DFT results

| formula | space group | system | method | remark | result |
|---|---|---|---|---|---|
| tetragonal Ba2MoO4 | I4/mmm, tetragonal | - | r²SCAN | - | shear modulus 59 GPa; Young's modulus 153 GPa |
| Ge30Sb7 | P2/m | - | r²SCAN+rVV10 | - | density 5.46 g/cm³; energy above competing phases 62 meV/atom; cohesive energy 3.76 eV/atom; states at Fermi level 0.10 per eV per atom |
| Pb2Ir2O7 | Fd-3m | - | r²SCAN | - | calculated band gap 0.2 eV |
| cubic Mn3O8V2(100) surface | P4332, cubic | - | r²SCAN+U | may be polar | surface energy 0.9 J/m2 |
| monoclinic FO5SSb(100) surface | P21/c, monoclinic | - | HSE06, as a correction to r²SCAN+rVV10 | - | ionisation energy by HSE06 10.81 eV; electron affinity by HSE06 at the most stable face 5.99 eV |
| Ag7Hg(AsO4)(SO4)Te2 | P21 | - | r²SCAN | - | volume 17 Å³/atom |
| monoclinic FeK8S16Sb7 | C2, monoclinic | - | r²SCAN+rVV10 | - | density 3.18 g/cm³; energy above competing phases 27 meV/atom; cohesive energy 3.40 eV/atom |
| monoclinic Be4O5Sr | C2, monoclinic | - | r²SCAN | - | volume 10 Å³/atom |
| orthorhombic CsGe3PtRh3 | Cmme, orthorhombic | - | r²SCAN | - | formation energy -0.5 eV/atom |
| hexagonal Al8H8Mo3N16Nb | P63/mmc, hexagonal | - | r²SCAN | - | calculated band gap 0.0 eV |
| pararammelsbergite (As2Ni) | - | (001) face, without spin polarization | r²SCAN | - | work function 5.0 eV |
| monoclinic Fe5Ni7 | C2/m, monoclinic | - | r²SCAN | - | density 8.61 g/cm³; energy above competing phases 32 meV/atom; cohesive energy 4.74 eV/atom; states at Fermi level 0.55 per eV per atom |
| rhombohedral Al7Ni4Se2(0001) surface | R-3m, rhombohedral | without spin polarization | r²SCAN | - | surface energy 0.7 J/m2 |
| Sc23MoTeSe23S24 | P1 | - | r²SCAN | the magnetic order is undecided | magnetic moment 0.0 μB/atom |
| orthorhombic Ga2LaPt | Cmcm, orthorhombic | - | r²SCAN | - | bulk modulus 89 GPa |
| Hf3Pb2C2 | P-6m2 | - | r²SCAN | - | density 12.47 g/cm³; energy above competing phases 13 meV/atom; cohesive energy 6.45 eV/atom; states at Fermi level 0.24 per eV per atom |
| K2Pt2In | P-3m1 | - | r²SCAN+rVV10 | - | shear modulus 8 GPa; Young's modulus 22 GPa |
| monoclinic ordered TlCd0.5Zn0.5F3 | P2/c, monoclinic | - | r²SCAN+rVV10 | - | density 7.36 g/cm³; energy above competing phases 77 meV/atom; cohesive energy 3.53 eV/atom |
| orthorhombic Ni4Si4Ti3(121) surface | Immm, orthorhombic | without spin polarization | r²SCAN | - | work function 4.6 eV |
| TaVBC | Cmcm | (010) surface | r²SCAN | - | adsorption energy of whole H2O in r2SCAN -0.74 eV |
| monoclinic ordered CaCd0.75Zn0.25Hf2O6 | Pm, monoclinic | - | r²SCAN | - | formation energy -3.2 eV/atom |
| orthorhombic Pt4Si(111) surface | Cmmm, orthorhombic | - | r²SCAN | - | surface energy 1.8 J/m2 |
| tetragonal AlCu2Pt4Zn(001) surface | P4/mmm, tetragonal | - | r²SCAN | - | work function 4.4 eV |
| MnW16ReS36 | Pm | - | r²SCAN+rVV10 | - | volume 18 Å³/atom |